## a-SiO2 with a low mass density, one Kr atom, at one cell's bottleneck, in a ring of 8 Si and 8 O atoms, centred 2.72 Å from the nearest atom of the undisturbed glass, closest contact Kr to O 2.95 Å, at the transition state
r2SCAN+rVV10 results
remark: the glass is a bond-switching model
Bader charge of Kr: 0.01 e
largest displacement of an atom of the glass: 0.23 Å
strain energy of the glass: 0.11 eV

## amorphous mixed oxide of indium, gallium and zinc in the atomic proportions 5:1:6, In atom (neighbours O at 2.18, 2.19, 2.21, 2.24 and 2.26 Å; nearest metal Zn at 3.16 Å; 4.48 Å from the defect) at interstitial H (charge 0; as H on metal; nearest metals Zn at 1.8 Å, Zn at 1.8 Å, Zn at 1.8 Å, In at 2.9 Å and Zn at 3.3 Å)
HSE06 on r2SCAN geometries results
remark: a learned potential made the glass; the structure isn't a minimum in HSE06; this form is never the stable one in HSE06
net s spin on the atom (in its PAW sphere): -0.003 electrons
net p spin on the atom (in its PAW sphere): 0.000 electrons
net d spin on the atom (in its PAW sphere): 0.001 electrons

## bare Ru(0001) surface, RuO4 adsorbed on a full inhibitor layer of thiophene (bound by thiophene → C4H4S*; 2.5 per nm²), less one molecule per cell,, 1.57 nm² cell
transition-state theory on optB88-vdW//r2SCAN+rVV10 results
remark: not checked against measurements; with estimated vibrations
Arrhenius activation energy of molecular desorption (250 °C): 3.38 eV
log10 of the rate constant of molecular desorption in s⁻¹ (150 °C): -22.6
log10 of the rate constant of molecular desorption in s⁻¹ (250 °C): -14.9
log10 of the rate constant of molecular desorption in s⁻¹ (350 °C): -9.6

## one In atom on a free-standing octahedral (1T) PtSe2 monolayer missing one Se atom from its upper face
rev-vdW-DF2 on r2SCAN+rVV10 geometries results
remark: not checked against measurements; may not be converged; the highest hop lies on one face, not in the crossing
barrier to pass through the sheet from where it lands (from above): 1.47 eV
barrier to pass through the sheet from where it lands (from below): 0.85 eV
barrier to pass through the sheet from its deepest site: 1.29 eV